DFT results

orthorhombic SrHfO₃ (Cmcm, orthorhombic), with the lattice vectors of SrPtO₃ by G0W0+BSE → lowest direct exciton binding energy 0.527 eV, RI at 589 nm (incl. excitons) 2.024
Ag2CaGeCl6 (R3) by HSE06+BSE → lowest direct exciton binding energy 0.968 eV, energy of the first bright exciton 3.586 eV, RI at 589 nm (incl. excitons) 2.110
orthorhombic BaTiF₆ (Cmme, orthorhombic), with the lattice vectors of BaZrF₆ by HSE06+BSE → lowest direct exciton binding energy 2.272 eV, energy of the first bright exciton 3.939 eV, RI at 589 nm (incl. excitons) 1.719
monoclinic GeSSe (Cc, monoclinic) by HSE06+BSE → lowest direct exciton binding energy 0.458 eV, energy of the first bright exciton 2.859 eV, RI at 589 nm (incl. excitons) 2.817
H2GaCl5 (P1) by G0W0+BSE → lowest direct exciton binding energy 1.778 eV, energy of the first bright exciton 6.133 eV, RI at 589 nm (incl. excitons) 1.686
tetragonal Cs₂SF₄Cl₂ (I4/m, tetragonal) by G0W0+BSE → lowest direct exciton binding energy 1.416 eV, energy of the first bright exciton 3.243 eV, RI at 589 nm (incl. excitons) 1.714
K3HF2 (P-3m1) by HSE06+BSE → lowest direct exciton binding energy 1.785 eV, energy of the first bright exciton 3.924 eV, RI at 589 nm (incl. excitons) 1.661
tetragonal TiSiO₄ (I4̄, tetragonal), ε_biax = +3% in the (001) plane by G0W0+BSE → lowest direct exciton binding energy 2.271 eV, energy of the first bright exciton 5.700 eV, RI at 589 nm (incl. excitons) 1.603
rhombohedral Ca₂LaNbO₆ (R3, rhombohedral), at 4 GPa by HSE06+BSE (remark: doubtful) → lowest direct exciton binding energy 1.099 eV, energy of the first bright exciton 4.490 eV, RI at 589 nm (incl. excitons) 2.153
rhombohedral Li₃NbS₃Te (R3m, rhombohedral), ε_biax = +2% in the (0001) plane by HSE06+BSE → lowest direct exciton binding energy 1.857 eV, energy of the first bright exciton 1.963 eV
BaB2HfO6 (R-3), +2% uniaxial strain along [11-20], other dimensions held by HSE06+BSE → lowest direct exciton binding energy 0.999 eV, RI at 589 nm (incl. excitons) 1.878
monoclinic MgC₂ (C2/m, monoclinic) by G0W0+BSE → lowest direct exciton binding energy 0.743 eV, energy of the first bright exciton 4.819 eV, RI at 589 nm (incl. excitons) 2.148
triclinic BaBO₃ (P1, triclinic) by HSE06+BSE → lowest direct exciton binding energy 3.278 eV
villiaumite (NaF), +3% biaxial strain parallel to (111), zero out-of-plane strain by HSE06+BSE → lowest direct exciton binding energy 1.846 eV, energy of the first bright exciton 6.388 eV, RI at 589 nm (incl. excitons) 1.417 [experiment: unstrained NaF (Fm-3m): exciton binding energy = 800 meV (Frenkel exciton), refractive index = 1.34 (average index)]
cubic KRbNaInF₆ (F4̄3m, cubic) by G0W0+BSE → lowest direct exciton binding energy 2.160 eV, energy of the first bright exciton 7.874 eV, RI at 589 nm (incl. excitons) 1.437
trigonal SrCoO₆Br (P312, trigonal), uniaxial strain ε = +1% along [0001] by HSE06+BSE → lowest direct exciton binding energy 1.075 eV, energy of the first bright exciton 2.149 eV
Cl (P21/c) by G0W0+BSE → lowest direct exciton binding energy 2.063 eV, energy of the first bright exciton 4.588 eV, RI at 589 nm (incl. excitons) 1.917
rhombohedral RbTaO₃ (R3̄, rhombohedral) by HSE06+BSE → lowest direct exciton binding energy 1.383 eV, energy of the first bright exciton 4.738 eV, RI at 589 nm (incl. excitons) 1.969
trigonal Mg₅ZnO₆ (P3̄m1, trigonal) by HSE06+BSE → lowest direct exciton binding energy 0.613 eV, RI at 589 nm (incl. excitons) 1.859
trigonal CsHgInBr₆ (P312, trigonal) by HSE06+BSE → lowest direct exciton binding energy 0.988 eV, energy of the first bright exciton 2.393 eV
cubic ZnTiF₆ (Fm3̄m, cubic), +3% biaxial strain parallel to (001), zero out-of-plane strain by HSE06+BSE → lowest direct exciton binding energy 3.021 eV, energy of the first bright exciton 4.514 eV, RI at 589 nm (incl. excitons) 1.605
rhombohedral KN₃ (R3̄m, rhombohedral) by HSE06+BSE → lowest direct exciton binding energy 4.070 eV, energy of the first bright exciton 4.430 eV
orthorhombic H₂HgNCl (Pmma, orthorhombic), uniaxial strain ε = +1% along [010] by G0W0+BSE → lowest direct exciton binding energy 0.572 eV, RI at 589 nm (incl. excitons) 1.926
rhombohedral LaPO₃ (R3m, rhombohedral) by HSE06+BSE (remark: doubtful) → lowest direct exciton binding energy 0.743 eV, energy of the first bright exciton 4.133 eV, RI at 589 nm (incl. excitons) 2.122
scheelite-type CaMoO4 (I41/a) by HSE06+BSE → lowest direct exciton binding energy 1.383 eV, energy of the first bright exciton 3.814 eV, RI at 589 nm (incl. excitons) 2.071 [experiment: refractive index = 1.97 (powellite, at 589 nm, anisotropic crystal)]
AlSBr (C2/m), on the lattice of AlSCl by HSE06+BSE → lowest direct exciton binding energy 0.550 eV, RI at 589 nm (incl. excitons) 2.255
triclinic Sr₂Si₃GeO₁₀ (P1̄, triclinic) by HSE06+BSE → lowest direct exciton binding energy 0.924 eV, RI at 589 nm (incl. excitons) 1.876
Ca2CN2F2 (P-3m1) by HSE06+BSE → lowest direct exciton binding energy 1.275 eV, RI at 589 nm (incl. excitons) 1.706
rhombohedral Sc₃AlO₆ (R3̄, rhombohedral) by HSE06+BSE → lowest direct exciton binding energy 0.793 eV, energy of the first bright exciton 5.563 eV, RI at 589 nm (incl. excitons) 2.049
monoclinic InClBr₂ (Cm, monoclinic) by HSE06+BSE → lowest direct exciton binding energy 0.910 eV, energy of the first bright exciton 3.220 eV, RI at 589 nm (incl. excitons) 2.084
MgNiO2 (Pmmm), -1.5% uniaxial strain along [001] by HSE06+BSE → lowest direct exciton binding energy 3.462 eV
cubic H₄PF (P4̄3m, cubic) by G0W0+BSE → lowest direct exciton binding energy 0.810 eV, energy of the first bright exciton 6.657 eV, RI at 589 nm (incl. excitons) 1.827